Simulation summary

Crystal & Symmetry & Functional & Result \\
\hline
rhombohedral Y2CaGe & R-3m & r²SCAN & energy of formation -0.38 eV/atom \\
tetragonal LaK2ClF4 & P4/mmm & r²SCAN+rVV10, at 300 K with vibrations & volume at 300 K with vibrations by r2SCAN 19.77 Å³ per atom \\